Cd₃MgO₄ (space group P4̄3m, #215) | r²SCAN | c_v at 298 K 0.385 J/(g K)
GeSi₇O₁₆ (space group P3₁21, #152) | r²SCAN | c_v at 298 K 0.685 J/(g K)
yavapaiite-type BaGeP₂O₈ | r²SCAN | c_v at 298 K 0.486 J/(g K)
GeSi₂O₆ (space group C2/c, #15) | r²SCAN | c_v at 298 K 0.623 J/(g K)
ZnMgS₂ (space group Cm, #8) | r²SCAN | c_v at 298 K 0.576 J/(g K)
MgCoSiO4 (space group Pnma) | r2SCAN+U | c_v at 298 K 0.687 J/(g K)
NaSbF4 (space group P21/c) | r2SCAN+rVV10 | c_v at 298 K 0.591 J/(g K)
stannite GaZn₂CuS₄ | r²SCAN | c_v at 298 K 0.457 J/(g K)
ZnCu₂Sr₂O₂Se₂ (space group I4/mmm, #139) | r²SCAN | c_v at 298 K 0.372 J/(g K)
ZrHf₃O₈ (space group P1, #1) | r²SCAN | c_v at 298 K 0.299 J/(g K)
TiNF (space group Pmmn) | r2SCAN+rVV10 | c_v at 298 K 0.694 J/(g K)
ThAg₂Cs₂Se₄ (space group C2/m, #12) | r2SCAN+rVV10 | c_v at 298 K 0.213 J/(g K)
AlInCu₂Se₂S₂ (space group P1, #1) | r²SCAN | c_v at 298 K 0.372 J/(g K)
Cu₂BiYO₂S₂ (space group P4mm, #99) | r²SCAN | c_v at 298 K 0.341 J/(g K)
Y₂Se₃ (space group Fddd, #70) | r2SCAN+rVV10 | c_v at 298 K 0.288 J/(g K)
Mo2O3 (space group R-3c) | r2SCAN+U | c_v at 298 K 0.397 J/(g K)
stannite-type SnZnAg₂S₄ | r²SCAN | c_v at 298 K 0.349 J/(g K)
K₂HgCl₄·H₂O (space group Pbam, #55) | r²SCAN | c_v at 298 K 0.470 J/(g K)
ZnMgSe₂ (space group P4̄m2, #115) | r2SCAN+rVV10 | c_v at 298 K 0.375 J/(g K)
CrBeCsSe₃ (space group Cmcm, #63) | r2SCAN+rVV10 | c_v at 298 K 0.316 J/(g K)
MnNiZnF₆ (space group P3̄1c, #163) | r2SCAN+U | c_v at 298 K 0.659 J/(g K)
Se₂O₅ (space group P2₁/c, #14) | r2SCAN+rVV10 | c_v at 298 K 0.544 J/(g K)
Al₃GaAs₄ (space group P4̄3m, #215) | r²SCAN | c_v at 298 K 0.395 J/(g K)
Gd3FeAlS7 (space group P63) | r²SCAN | c_v at 298 K 0.349 J/(g K)